Calculated properties

r2SCAN+rVV10 gives a surface Mo atom (bonded to 10 Mo, and to Cl of the adsorbate; level with the adsorbate-free surface's top heavy atom; one of 7 alike) beside the adsorbed product of the step TiCl3* → TiCl2* + Cl* (earlier: TiCl4 dissociates at its bond to Cl) on uncovered (110) face of molybdenum (at a coverage of 0.89/nm²) (remark: the product may have lower forms) a Mo-Mo bond length (min) of 2.59 Å, a longest Mo-Mo bond distance of 3.18 Å and a r(Mo_surf–Cl_ads) of 2.57 Å.